| Crystal | Case | Functional | Remark | Result |
|---|---|---|---|---|
| gaseous MoCp2H2 | name: bis(cyclopentadienyl)dihydridomolybdenum | B2GP-PLYP-D3(BJ)//ωB97X-D3(BJ) | not checked against measurements | IE_v 6.38 eV; first adiabatic ionization energy 6.22 eV |
| gaseous Ga(O)Me | name: methyloxogallium | PBE0-D3(BJ)//ωB97X-D3(BJ) | not checked against measurements | IE_v 9.39 eV; first adiabatic ionization energy 9.10 eV; electron affinity (adiabatic) 0.55 eV; vertical electron detachment energy of the anion 1.47 eV |
| gaseous FeCl2(CO)4 | name: tetracarbonyldichloroiron | B2GP-PLYP-D3(BJ)//ωB97X-D3(BJ) | not checked against measurements | IE_v 9.09 eV; first adiabatic ionization energy 9.03 eV; electron affinity (adiabatic) 2.64 eV; vertical electron detachment energy of the anion 3.50 eV |
| gaseous SiF3(NMe2) | name: (dimethylamino)trifluorosilane | B2GP-PLYP-D3(BJ)//ωB97X-D3(BJ) | not checked against measurements | IE_v 9.57 eV; first adiabatic ionization energy 8.94 eV |
| gaseous Rh(CO)(PH3) | name: carbonyl(phosphine)rhodium | B2GP-PLYP-D3(BJ)//ωB97X-D3(BJ) | not checked against measurements | IE_v 7.45 eV; vertical electron affinity (VEA) 1.36 eV; electron affinity (adiabatic) 1.76 eV; vertical electron detachment energy of the anion 2.25 eV |
| gaseous PbBr | name: lead monobromide | ωB97M-V//ωB97X-D3(BJ) | not checked against measurements | IE_v 7.41 eV; first adiabatic ionization energy 7.34 eV; vertical electron affinity (VEA) 1.08 eV; electron affinity (adiabatic) 1.25 eV; vertical electron detachment energy of the anion 1.31 eV |
| gaseous IrH(PF3) | name: hydrido(trifluorophosphine)iridium | PBE0-D3(BJ)//ωB97X-D3(BJ) | not checked against measurements | IE_v 8.15 eV; first adiabatic ionization energy 7.90 eV; vertical electron affinity (VEA) 1.10 eV; vertical electron detachment energy of the anion 2.93 eV |
| gaseous SeH(tBu) | name: (tert-butyl)hydridoselenium | PBE0-D3(BJ)//ωB97X-D3(BJ) | - | IE_v 8.50 eV |
| gaseous As(NMe2)3 | name: tris(dimethylamino)arsine | PBE0-D3(BJ)//ωB97X-D3(BJ) | not checked against measurements | IE_v 7.29 eV; first adiabatic ionization energy 6.97 eV |
| gaseous BH(OH)2 | name: dihydroxyborane | PBE0-D3(BJ)//ωB97X-D3(BJ) | not checked against measurements | IE_v 12.08 eV; first adiabatic ionization energy 10.94 eV |
| gaseous V(NMe2)3 | name: tris(dimethylamido)vanadium | ωB97M-V//ωB97X-D3(BJ) | not checked against measurements | IE_v 6.67 eV; first adiabatic ionization energy 6.05 eV; electron affinity (adiabatic) 0.65 eV; vertical electron detachment energy of the anion 1.20 eV |
| gaseous GeFBr | name: bromofluorogermylene | r²SCAN-D4//ωB97X-D3(BJ) | this method's mean absolute error is over its lab check's limit | IE_v 10.43 eV |
| gaseous AlH2(iPr) | name: dihydrido(isopropyl)aluminium | CCSD(T)//ωB97X-D3(BJ) | - | IE_v 9.47 eV; first adiabatic ionization energy 8.48 eV |
| gaseous CCl3O | name: trichloromethoxy radical | PBE0-D3(BJ)//ωB97X-D3(BJ) | not checked against measurements | IE_v 11.18 eV; adiabatic ionization potential (cation consists of loosely bound fragments) 8.47 eV; vertical electron affinity (VEA) 3.61 eV; vertical electron detachment energy of the anion 5.41 eV |
| gaseous Si(OH)2(OMe) | name: dihydroxo(methoxo)silicon | CCSD(T)//ωB97X-D3(BJ) | not checked against measurements | IE_v 7.98 eV; first adiabatic ionization energy 6.45 eV; vertical electron affinity (VEA) 0.66 eV; electron affinity (adiabatic) 1.39 eV; vertical electron detachment energy of the anion 2.24 eV |
| gaseous SF2 | name: sulfur difluoride | PBE0-D3(BJ)//ωB97X-D3(BJ) | not checked against measurements | IE_v 10.16 eV; vertical electron detachment energy of the anion 3.12 eV |
| gaseous CF3SO3H | name: trifluoromethanesulfonic acid | ωB97M-V//ωB97X-D3(BJ) | - | IE_v 12.60 eV; first adiabatic ionization energy 11.45 eV |
| gaseous Sb(SiH3)2 | name: bis(silyl)antimony | PBE0-D3(BJ)//ωB97X-D3(BJ) | not checked against measurements | IE_v 8.23 eV; first adiabatic ionization energy 8.02 eV; vertical electron affinity (VEA) 1.85 eV; electron affinity (adiabatic) 2.02 eV; vertical electron detachment energy of the anion 2.15 eV |
| gaseous PdOCl | name: chlorooxopalladium | B2GP-PLYP-D3(BJ)//ωB97X-D3(BJ) | not checked against measurements | IE_v 10.85 eV; first adiabatic ionization energy 10.83 eV; vertical electron affinity (VEA) 3.58 eV; electron affinity (adiabatic) 3.64 eV; vertical electron detachment energy of the anion 3.77 eV |
| gaseous HfMeCl2 | name: dichloro(methyl)hafnium | CCSD(T)//ωB97X-D3(BJ) | not checked against measurements | IE_v 7.65 eV; first adiabatic ionization energy 7.29 eV; vertical electron affinity (VEA) 1.14 eV; electron affinity (adiabatic) 1.19 eV; vertical electron detachment energy of the anion 1.26 eV |
| gaseous MoFCl | name: chlorofluoromolybdenum | CCSD(T)//ωB97X-D3(BJ) | not checked against measurements | IE_v 9.02 eV; first adiabatic ionization energy 8.71 eV; vertical electron affinity (VEA) 1.21 eV; electron affinity (adiabatic) 1.97 eV; vertical electron detachment energy of the anion 2.41 eV |
| gaseous SiMe2(OMe)2 | name: dimethoxydimethylsilane | B2GP-PLYP-D3(BJ)//ωB97X-D3(BJ) | not checked against measurements | IE_v 9.98 eV; first adiabatic ionization energy 9.21 eV |
| gaseous AsHF | name: fluorohydridoarsenic | PBE0-D3(BJ)//ωB97X-D3(BJ) | not checked against measurements | IE_v 9.41 eV; first adiabatic ionization energy 9.33 eV; vertical electron affinity (VEA) 1.04 eV; electron affinity (adiabatic) 1.15 eV; vertical electron detachment energy of the anion 1.23 eV |
| gaseous CH2 | name: methylene | r²SCAN-D4//ωB97X-D3(BJ) | not checked against measurements | IE_v 10.65 eV; vertical electron affinity (VEA) 0.07 eV; vertical electron detachment energy of the anion 0.96 eV |
| gaseous GeF4(SMe2) | name: (dimethyl sulfide)tetrafluorogermanium | r²SCAN-D4//ωB97X-D3(BJ) | not checked against measurements | IE_v 10.25 eV; adiabatic ionization potential (cation consists of loosely bound fragments) 8.76 eV; adiabatic EA with the anion optimized to a complex of weakly interacting fragments 1.34 eV; vertical detachment energy of the anion (weakly bound fragments) 3.71 eV |
| gaseous BMe2(OCH2CF3) | name: dimethyl(2,2,2-trifluoroethoxy)borane | ωB97M-V//ωB97X-D3(BJ) | not checked against measurements | IE_v 10.84 eV; first adiabatic ionization energy 9.92 eV |
| gaseous Mo(iPrCp)H | name: hydrido(isopropylcyclopentadienyl)molybdenum | PBE0-D3(BJ)//ωB97X-D3(BJ) | not checked against measurements; a ground state's spin is unsure | IE_v 6.28 eV; first adiabatic ionization energy 6.00 eV; vertical electron affinity (VEA) 0.42 eV; electron affinity (adiabatic) 0.84 eV; vertical electron detachment energy of the anion 1.06 eV |
| gaseous Mo(NtBu)Br2 | name: dibromo(tert-butylimido)molybdenum | r²SCAN-D4//ωB97X-D3(BJ) | not checked against measurements | IE_v 7.71 eV; first adiabatic ionization energy 7.52 eV; vertical electron affinity (VEA) 1.32 eV |
| gaseous YOF | name: fluorooxoyttrium | ωB97M-V//ωB97X-D3(BJ) | not checked against measurements | IE_v 9.02 eV; first adiabatic ionization energy 8.44 eV; vertical electron affinity (VEA) 1.06 eV; electron affinity (adiabatic) 1.12 eV; vertical electron detachment energy of the anion 1.19 eV |
| gaseous GeF3I | name: trifluoroiodogermane | CCSD(T)//ωB97X-D3(BJ) | - | IE_v 11.07 eV |
| gaseous NMe2 | name: dimethylaminyl radical | B2GP-PLYP-D3(BJ)//ωB97X-D3(BJ) | not checked against measurements | IE_v 9.58 eV; vertical electron affinity (VEA) 0.28 eV; vertical electron detachment energy of the anion 0.54 eV |
| gaseous MnI(CO)3 | name: tricarbonyliodomanganese | B2GP-PLYP-D3(BJ)//ωB97X-D3(BJ) | not checked against measurements; the double hybrid and the other functionals disagree; a ground state's spin is unsure | IE_v 9.62 eV |